First-principles data

PBE run on aluminium arsenide (AlAs) (F-43m), at the lattice parameters of AlP finished: mean electron mass = 0.29 m_e; vs measured: unstrained AlAs (F-43m): electron mass 0.71 m_e (low temperature)